RaPdO₂ (Cmcm, orthorhombic), selenium at the oxygen position, 1 of 16 replaced; HSE06; lattice constant a: 6.082 angstrom; b lattice parameter: 9.447 angstrom; unit-cell edge length c: 5.417 angstrom; average distance from the dopant site to its 2 nearest neighbors: 2.444 angstrom; atomic volume change ΔΩ/Ω0: 4.050 %
Ba₃Sn₂O₇ (I4/mmm, tetragonal), lead at the tin position, 1 of 4 replaced; r2SCAN; lattice constant a: 4.190 angstrom; unit-cell edge length c: 21.62 angstrom; average distance from the dopant site to its 6 nearest neighbors: 2.148 angstrom; atomic volume change ΔΩ/Ω0: 2.300 %
MnGa₂O₄ (I4̄, tetragonal); r2SCAN; lattice constant a: 4.730 angstrom; unit-cell edge length c: 8.440 angstrom
VWPd₄ (P4/mmm, tetragonal); r2SCAN; lattice constant a: 2.734 angstrom; unit-cell edge length c: 11.74 angstrom; crystallographic density Dx: 12.49 g/cc; mean nearest-neighbour distance: 2.693 angstrom; closest atom–atom distance: 2.652 angstrom
InAl3AsSb3 (Pm); r2SCAN; lattice constant a: 7.527 angstrom; b lattice parameter: 4.342 angstrom; unit-cell edge length c: 7.549 angstrom
AgRhF₄ (C2/c, monoclinic); r2SCAN; lattice constant a: 7.346 angstrom; b lattice parameter: 11.15 angstrom; unit-cell edge length c: 5.333 angstrom
Mo3Rh5 (Amm2); r2SCAN; lattice constant a: 4.371 angstrom; b lattice parameter: 5.453 angstrom; unit-cell edge length c: 9.561 angstrom
Mn2CoAl (F-43m), Zn substituting for Al, 12.5% Zn; r2SCAN (remark: doubtful: the run may have ended in a false, metastable or unconverged electronic or spin state); lattice constant a: 5.896 angstrom; average distance from the dopant site to its 8 nearest neighbors: 2.541 angstrom; atomic volume change ΔΩ/Ω0: -0.550 %
In₆Al₅GeP₁₀Sb₂ (P3m1, trigonal), middle pair; r2SCAN; lattice constant a: 8.210 angstrom; unit-cell edge length c: 20.20 angstrom; shortest Ge–Ge distance: 5.632 angstrom
Hf₄Ti₃CN₆ (R3m, rhombohedral), tin at the titanium position (site 1 of 3), 8.33% Sn-doped; r2SCAN; lattice constant a: 3.164 angstrom; unit-cell edge length c: 53.34 angstrom; average distance from the dopant site to its 6 nearest neighbors: 2.200 angstrom; atomic volume change ΔΩ/Ω0: 1.205 %
ScFeCo₂C (P4/mmm, tetragonal), aluminum at the cobalt position, 1 of 12 replaced; PBEsol; lattice constant a: 3.785 angstrom; unit-cell edge length c: 3.774 angstrom; average distance from the dopant site to its 2 nearest neighbors: 2.020 angstrom; atomic volume change ΔΩ/Ω0: 1.282 %
RuPt₂NiAl₄ (I4/mmm, tetragonal); r2SCAN; lattice constant a: 5.775 angstrom; unit-cell edge length c: 6.457 angstrom